Calculated properties

Formula	Symmetry	System	Theory	Result
InGd	No. 221	in the CaIn lattice	r²SCAN	mean carrier speed at the Fermi energy 5.203 10⁵ m/s; maximum atom-resolved spin moment 6.959 Bohr magnetons
PtCo2Ni	P4/mmm	on the lattice of FeCo2Ni	SCAN	average DOS within approximately ±0.2 eV of the Fermi level 0.708 states/eV per atom; mean carrier speed at the Fermi energy 4.243 10⁵ m/s; spin polarisation near the Fermi level -55.85 %; maximum atom-resolved spin moment 2.014 Bohr magnetons
WSSe	No. 187	ε_biax = +4.5% in the (0001) plane	PET-OMat-S+D3(BJ) (machine-learned potential)	E(ε) − E(0) 55.49 meV/atom; ⟨σ_∥⟩ (tension positive) 9.888 GPa
Ga₂S₃	-	two-dimensional crystal	LDA	conduction band minimum below the vacuum level 6.15 eV